Simulation summary

HfSeS (No. 156) by HSE06+D3 → energy of formation -1.65 eV per atom
Au(SeO₃)Cl (No. 2) by r2SCAN+rVV10 → energy of formation -0.57 eV per atom
Zr₃InC (No. 63) by r2SCAN → energy of formation -0.68 eV per atom
Ba₄O₃ (No. 166) by r2SCAN → energy of formation -2.32 eV per atom
RbNa₂BN₂ (No. 139) by r2SCAN → energy of formation -0.66 eV per atom
LaRh3 (Pm-3m) by r2SCAN → energy of formation -0.35 eV per atom
RhHf₇(P₂O₇)₈ (No. 1) by r2SCAN → energy of formation -2.75 eV per atom
AlV3O9 (C2/c) by r2SCAN+U → energy of formation -2.52 eV per atom